| Compound | Space group | Case | Method | Remark | Result |
|---|---|---|---|---|---|
| BiSbTe3 | P21/m | - | WC | - | theoretical band gap E_g 0.46 eV |
| Ag4PdRh | Pmmm | - | DFT (LDA) | - | magnetic moment 0.08 Bohr magnetons per atom |
| yttrium tantalate | C2/m | - | DFT-PBEsol | - | static dielectric constant κ 21.8 |
| ScLiS2 | P-3m1 | - | r2SCAN0 | - | theoretical minimum direct band gap 4.491 eV |
| Cd2GeSiAs4 | I-4 | under 6 GPa pressure | DFT (LDA) | - | lowest optical phonon frequency at Γ (imaginary shown as negative) 29.89 cm^-1 |
| Cd2BaF6 | Immm | - | optB88-vdW | - | theoretical band gap E_g 3.53 eV |
| GaNi2Pt | P4/mmm | - | DFT (LDA) | - | magnetic moment 0.10 Bohr magnetons per atom |
| NaSr2O2Br | R-3m | - | SG4 | doubtful | m_h* (harmonic average over directions) 4.411 mₑ |
| SnPb2SeTe2 | Cm | - | DFT (LDA) | - | theoretical band gap E_g 0.26 eV |
| KAuO2 | Cmcm | -0.75% biaxial strain in the (001) plane | r2SCAN+D4 | - | theoretical band gap E_g 1.82 eV |
| SnIrNb | F-43m | - | DFT-HSE06 | - | theoretical band gap E_g 1.33 eV |
| Sr2LaRuO6 | R-3 | - | DFT-PBEsol | not the ground state | G_H 41.32 GPa; E_VRH 111.8 GPa; elastic constant C11 217.0 GPa; elastic constant C12 110.0 GPa; elastic constant C13 79.80 GPa; elastic constant C33 179.5 GPa |